Simulation summary

Mn5Fe3Co4Si4 (space group #215) by DFT (PBEsol) (remark: doubtful) → mixing enthalpy with respect to F-43m Mn2CoSi and F-43m Fe2CoSi -21.31 meV per atom